DFT results

DFT (r2SCAN) predicts that a (110) slab of Hf1 Ru2 Ti1 (space group Fm-3m) (slab: large) has a r²SCAN ΔE_ads(F) of -2.195 eV.
DFT (r2SCAN) gives the (001) surface of Hf2Co3Ni4 (space group C2/m) a r²SCAN ΔE_ads(F) of -1.504 eV.
DFT (r2SCAN) predicts that a (10-14) slab of Hf1 N2 Ti1 (space group R-3m) has a r²SCAN ΔE_ads(F) of -2.586 eV.
DFT (r2SCAN) predicts that a (001) slab of N1 O1 Ti8 (space group P4/mmm) (slab: large) has a r²SCAN ΔE_ads(F) of -2.698 eV.
DFT (r2SCAN) gives Nb5Ge3 (space group I4/mcm) a r²SCAN ΔE_ads(F) of -2.352 eV.
DFT (r2SCAN) predicts that a (130) slab of Hf4 N6 Y1 (space group Cmcm) has a r²SCAN ΔE_ads(F) of -2.699 eV.
DFT (r2SCAN) predicts that Ta3W13 (space group Amm2) has a r²SCAN ΔE_ads(F) of -1.837 eV.
DFT (r2SCAN) predicts that a (301) slab of Al8 Ge1 (space group I4/mmm) has a r²SCAN ΔE_ads(F) of -1.473 eV.
DFT (r2SCAN) gives a (010) slab of Al1 Fe1 Ga1 (space group Pmmm) a r²SCAN ΔE_ads(F) of -1.221 eV.
DFT (r2SCAN) gives the (10-14) surface of Zr2CN (space group R-3m) a r²SCAN ΔE_ads(F) of -1.75 eV.
DFT (r2SCAN) gives a (103) slab of Ce3 N6 Ta2 (space group I4/mmm) a r²SCAN ΔE_ads(F) of -3.364 eV.
DFT (r2SCAN) gives the (100) surface of Zr3TiO (space group Pm-3m) a r²SCAN ΔE_ads(F) of -2.845 eV.
DFT (r2SCAN) gives a (001) slab of Na3 O12 Sr1 Ta4 (space group Amm2) a r²SCAN ΔE_ads(F) of -2.846 eV.
DFT (r2SCAN) predicts that a (010) slab of C5 Hf1 Ta5 (space group C2/m) has a r²SCAN ΔE_ads(F) of -1.709 eV.
DFT (r2SCAN) predicts that the (11-20) surface of Fe4Co3 (space group R-3m) has a r²SCAN ΔE_ads(F) of -1.259 eV.
DFT (r2SCAN) gives a (111) slab of Al2 Ge1 U1 (space group P4/mmm) (slab: large) a r²SCAN ΔE_ads(F) of -1.957 eV.